DFT results

gallium aluminum arsenide (Ga7AlAs8) [F-43m], Nb at the Al position, an ordered alloy | r²SCAN | nearest-neighbour distance dNN of Nb (neighbour: As), charge +2 2.47 Å | distance of the Nb atom from the lattice site, charge +2 0.10 Å | nearest-neighbour distance dNN of Nb (neighbour: As), charge +1 2.52 Å | distance of the Nb atom from the lattice site, charge +1 0.06 Å | nearest-neighbour distance dNN of Nb (neighbour: As), charge 0 2.54 Å | distance of the Nb atom from the lattice site, charge 0 0.03 Å